First-principles data

crystal; space group; case; theory; remark; result
rock-salt TiN; Fm-3m; -; r²SCAN-L; -; "density of states within about 0.2 eV of the Fermi energy 0.435 states/eV per atom; avg. Fermi velocity vF 6.803 10⁵ m/s"
Cu3WTi4; P4/mmm; -; DFT (PBEsol); doubtful; density of states within about 0.2 eV of the Fermi energy 1.007 states/eV per atom
La2Ca3; R-3m; at 8 GPa; DFT (LDA); -; density of states within about 0.2 eV of the Fermi energy 1.405 states/eV per atom
AlWTi; P63/mmc; -; DFT (LDA); -; density of states within about 0.2 eV of the Fermi energy 0.551 states/eV per atom
antiperovskite AlLu3C; Pm-3m; -; DFT (LDA); -; density of states within about 0.2 eV of the Fermi energy 0.256 states/eV per atom
PdCu4; I4/m; +2.25% uniaxial strain along [001]; HSE12s; -; "density of states within about 0.2 eV of the Fermi energy 0.235 states/eV per atom; E_strain 1.237 meV per atom; longitudinal stress in uniaxial tension (+) or compression (−) 1.544 GPa"
PdSrSi3; I4mm; -; mBEEF; -; density of states within about 0.2 eV of the Fermi energy 0.326 states/eV per atom
Zn5SSe2Te2; R3m; -; hybrid DFT (HSE06); -; density of states within about 0.2 eV of the Fermi energy 0.164 states/eV per atom
InMgBa4; P4/mmm; -; WC+SOC; doubtful; density of states within about 0.2 eV of the Fermi energy 0.840 states/eV per atom
L12 AgPt3; -; -; hybrid DFT (HSE06); -; density of states within about 0.2 eV of the Fermi energy 0.666 states/eV per atom
MoNb2TaC4; Pmmm; -; DFT (LDA); -; density of states within about 0.2 eV of the Fermi energy 0.423 states/eV per atom
Pd2Ca3; Immm; -; DFT (r2SCAN); -; "density of states within about 0.2 eV of the Fermi energy 0.450 states/eV per atom; unscreened plasma energy averaged over polarisation directions 3.944 eV; directionally averaged resistivity–mean free path product 19.50 10⁻¹⁶ Ω m²"
Nb2Ti; Cmmm; -; DFT (r2SCAN); -; density of states within about 0.2 eV of the Fermi energy 1.517 states/eV per atom
AgAu3; Pmm2; at 4.5 GPa; r²SCAN-L; -; "density of states within about 0.2 eV of the Fermi energy 0.318 states/eV per atom; avg. Fermi velocity vF 10.87 10⁵ m/s"
In5N4P; R3m; -0.75% uniaxial strain along [0001]; r²SCAN-L; -; density of states within about 0.2 eV of the Fermi energy 0.069 states/eV per atom
In4Cu2Ni; R-3m; -; DFT (r2SCAN); -; density of states within about 0.2 eV of the Fermi energy 0.415 states/eV per atom
Ni2Cu2Ge; P-3m1; on the lattice of Ni2Zn2Ge; DFT (r2SCAN); -; "density of states within about 0.2 eV of the Fermi energy 0.563 states/eV per atom; unscreened plasma energy averaged over polarisation directions 5.952 eV; bare in-plane plasma frequency ωp,ab 6.145 eV; Drude plasma energy ħω_p along the c axis 5.547 eV; directionally averaged resistivity–mean free path product 8.199 10⁻¹⁶ Ω m²; in-plane ρλ product 7.834 10⁻¹⁶ Ω m²"
CuRh3Ca2; R-3m; -; DFT (PBEsol); -; "density of states within about 0.2 eV of the Fermi energy 0.977 states/eV per atom; shear modulus (VRH average) 49.10 GPa; Young's modulus E in the Hill approximation 130.2 GPa; c11 206.7 GPa; c12 115.1 GPa; c13 73.25 GPa"
Hf2SSe2Te; P3m1; -; HSE06+D3(BJ); -; "density of states within about 0.2 eV of the Fermi energy 0.140 states/eV per atom; shear modulus (VRH average) 29.62 GPa; Young's modulus E in the Hill approximation 71.27 GPa; c11 115.6 GPa; c12 18.49 GPa; c13 13.47 GPa"
SnNi2MnSc2; P-3m1; on the lattice of Sc2MnRu2Sn; DFT (r2SCAN); -; "density of states within about 0.2 eV of the Fermi energy 0.494 states/eV per atom; spin polarization P close to the Fermi level 13.04 %; largest on-site spin moment 4.140 μB"
PbSi3CGe3; Pmm2; +2.4% biaxial strain in the (100) plane; DFT (PBEsol); -; "density of states within about 0.2 eV of the Fermi energy 0.040 states/eV per atom; E_strain 12.65 meV per atom; average in-plane stress (σxx + σyy)/2 (tensile > 0) 4.010 GPa"
ZnSr3O; Pm-3m; on the lattice of Ca3ZnO; SCAN; -; density of states within about 0.2 eV of the Fermi energy 0.822 states/eV per atom
TaRu3Ge2; P4/mmm; +1.6% uniaxial strain along [001]; hybrid DFT (HSE06); -; "density of states within about 0.2 eV of the Fermi energy 0.394 states/eV per atom; longitudinal stress in uniaxial tension (+) or compression (−) 4.176 GPa"
AuPt3; Cmmm; -; DFT (PBEsol); -; "density of states within about 0.2 eV of the Fermi energy 1.202 states/eV per atom; unscreened plasma energy averaged over polarisation directions 7.096 eV; directionally averaged resistivity–mean free path product 5.586 10⁻¹⁶ Ω m²"